DFT results

At the r²SCAN with HSE06 band edges level, the Al self-interstitial (Al_i) in tetragonal Ca3Al2O6 (space group I4/mmm) (remark: further charges may be stable) shows an ε(3+/2+) − Ev of 3.21 eV, an Ec − ε(3+/2+) of 0.99 eV, an ε(2+/+) − Ev of 3.60 eV and an Ec − ε(2+/+) of 0.61 eV. At the HSE level, Ni substituting for Mg (NiMg) in orthorhombic ordered Mg0.5Cd0.5Te (space group Pmn21) shows an ε(0/−) − Ev of 1.39 eV and an Ec − ε(0/−) of 0.96 eV. At the HSE level, Fe on Mg's site in rock-salt MgSe (space group Fm-3m) shows an ε(+/0) − Ev of 0.42 eV and an Ec − ε(+/0) of 2.23 eV. According to r²SCAN+rVV10 with HSE06 band edges, O on As's site in Al4SbAs3 (space group P-43m) has an ε(+/−) − Ev of 0.72 eV and an Ec − ε(+/−) of 0.64 eV. According to r²SCAN+rVV10 with HSE06 band edges, a Te-on-Ge antisite defect (TeGe) in tetragonal Ga2GeTe (space group I-42d) (remark: further charges may be stable) has an ε(2+/+) − Ev of 1.12 eV, an Ec − ε(2+/+) of 0.01 eV, an ε(+/0) − Ev of 1.13 eV and an Ec − ε(+/0) of 0.00 eV. At the HSE level, F substituting for S (FS) in HP2-SiS2 (site 4e at 0.41 0.14 0.58) shows an ε(+/0) − Ev of 1.91 eV, an Ec − ε(+/0) of 1.95 eV, an ε(0/−) − Ev of 2.76 eV and an Ec − ε(0/−) of 1.10 eV. At the r²SCAN+rVV10 with HSE06 band edges level, Nb on Mo's site in WMoTe2Se2 (space group P-6m2) shows an ε(0/−) − Ev of 0.25 eV and an Ec − ε(0/−) of 0.81 eV. At the PBE0 level, Sr substituting for Hf paired with Ta substituting for Hf (SrHf–TaHf) in monoclinic HfO2 (remark: the host may rearrange around Sr_Hf–Ta_Hf(+1)) shows an ε(+/0) − Ev of 1.00 eV.